Computed values

Compound, System, Theory, Remark, Result
amorphous In-Zn oxide (In:Zn = 1:2), "O atom (bonded to 1 In and 3 Zn; 3.33 Å from the defect) at an O vacancy (charge 0; the missing O was bonded to 3 In and 2 Zn; nearest metals Zn at 1.6 Å, In at 1.9 Å, In at 2.4 Å, Zn at 2.4 Å and In at 2.7 Å)", DFT (r2SCAN), such values missed their lab check; a learned potential made the glass; includes a lasting rearrangement of the glass, quadrupole coupling C_Q of ¹⁷O -1.09 MHz; field-gradient asymmetry η 0.55
amorphous In-Ga-Zn-O (In:Ga:Zn = 3:1:1), "O atom (bonded to 2 In and 2 Zn; 1.64 Å from the defect) at an O vacancy holding two H (charge +2; as one H on metal and a hydroxyl; the missing O was bonded to 3 In and 1 Zn; nearest metals In at 2.1 Å, In at 2.2 Å, Zn at 2.7 Å, In at 2.7 Å and Zn at 2.9 Å)", DFT (r2SCAN), such values missed their lab check; a learned potential made the glass, quadrupole coupling C_Q of ¹⁷O -2.82 MHz; field-gradient asymmetry η 0.89
amorphous Ga-Zn oxide (Ga:Zn = 5:1), "O atom (bonded to 3 Ga; 3.39 Å from the defect) at interstitial H (charge +1; as a hydroxyl; nearest metals Ga at 2.3 Å, Ga at 2.4 Å, Ga at 2.5 Å, Ga at 2.6 Å and Ga at 3.4 Å)", HSE06 on r2SCAN geometries, such values missed their lab check; a learned potential made the glass; includes a lasting rearrangement of the glass, quadrupole coupling C_Q of ¹⁷O 5.91 MHz
amorphous In-Zn oxide (In:Zn = 5:1), "O atom (bonded to 4 In at 2.14 to 2.29 Å), defect-free, quenched sample 4", LAK on r2SCAN geometries, such values missed their lab check; a learned potential made the glass, quadrupole coupling C_Q of ¹⁷O 1.70 MHz
In-Zn-O in the amorphous phase (In:Zn at. ratio 2:1), "O atom (bonded to 1 In and 2 Zn; to 2 In and 2 Zn without the defect; 2.59 Å from the defect) at an O vacancy (charge +2; the missing O was bonded to 3 In and 1 Zn; nearest metals In at 2.3 Å, Zn at 2.4 Å, In at 2.7 Å, In at 2.8 Å and In at 3.0 Å)", HSE06 on r2SCAN geometries, such values missed their lab check; a learned potential made the glass; includes a lasting rearrangement of the glass, quadrupole coupling C_Q of ¹⁷O 3.71 MHz
Ga-Zn-O in the amorphous phase (Ga:Zn at. ratio 1:2), "O atom (bonded to 1 Ga and 3 Zn; 2.97 Å from the defect) at an O vacancy (charge 0; the missing O was bonded to 1 Ga and 2 Zn; nearest metals Zn at 1.3 Å, Ga at 1.6 Å, Zn at 1.7 Å, Zn at 3.4 Å and Ga at 3.5 Å)", DFT (r2SCAN), such values missed their lab check; a learned potential made the glass, quadrupole coupling C_Q of ¹⁷O -2.02 MHz; field-gradient asymmetry η 0.48
amorphous In-Ga-Zn oxide (In:Ga:Zn = 2:3:1), "O atom (bonded to 3 In and 1 Ga; 2.87 Å from the defect) at an O vacancy (charge +2; the missing O was bonded to 1 In and 2 Ga; nearest metals Ga at 2.4 Å, In at 2.5 Å, Ga at 3.4 Å, In at 3.4 Å and Ga at 3.4 Å)", DFT (r2SCAN), such values missed their lab check; a learned potential made the glass; includes a lasting rearrangement of the glass, quadrupole coupling C_Q of ¹⁷O 3.56 MHz; field-gradient asymmetry η 0.64
amorphous In-Ga-Zn-O (In:Ga:Zn = 1:2:1), "O atom (bonded to 1 In and 2 Ga at 1.83 to 2.19 Å), no defects, quench #6", r2SCAN with semicore states, such values missed their lab check; a learned potential made the glass, quadrupole coupling C_Q of ¹⁷O 5.81 MHz
amorphous In-Ga-Zn-O (In:Ga:Zn = 1:4:1), "O atom (bonded to 1 In and 2 Ga; 3.75 Å from the defect) at interstitial H (charge -1; as a hydroxyl; nearest metals Ga at 2.3 Å, Ga at 2.5 Å, Ga at 2.5 Å, Ga at 2.9 Å and In at 3.3 Å)", LAK on r2SCAN geometries, "such values missed their lab check; a learned potential made the glass; metals trap two of the electrons, and in HSE06 such forms are almost never as stable as charge +1; includes a lasting rearrangement of the glass", quadrupole coupling C_Q of ¹⁷O 5.16 MHz
In-Ga-O in the amorphous phase (In:Ga at. ratio 2:1), "O atom (bonded to 2 In and 1 Ga at 1.87 to 2.19 Å), no defects, quench #5", LAK on r2SCAN geometries, such values missed their lab check; a learned potential made the glass, quadrupole coupling C_Q of ¹⁷O 4.18 MHz
Ga-Zn-O in the amorphous phase (Ga:Zn at. ratio 2:1), "O atom (bonded to 2 Ga and 1 Zn; 3.44 Å from the defect) at interstitial H (charge -1; as H on metal; nearest metals Zn at 1.6 Å, Ga at 1.8 Å, Ga at 2.9 Å, Zn at 3.1 Å and Zn at 3.2 Å)", HSE06 on r2SCAN geometries, such values missed their lab check; a learned potential made the glass; usually not the lowest form at this charge, quadrupole coupling C_Q of ¹⁷O 6.24 MHz
amorphous In-Ga-Zn-O (In:Ga:Zn = 3:2:1), "O atom (bonded to 2 In and 1 Ga; 2.82 Å from the defect) at interstitial H (charge -1; as a hydroxyl; nearest metals Ga at 2.3 Å, In at 2.3 Å, In at 2.6 Å, In at 2.9 Å and Ga at 2.9 Å)", HSE06 on r2SCAN geometries, "such values missed their lab check; a learned potential made the glass; it may ionize in a larger cell; metals trap two of the electrons, and in HSE06 such forms are almost never as stable as charge +1", quadrupole coupling C_Q of ¹⁷O 6.03 MHz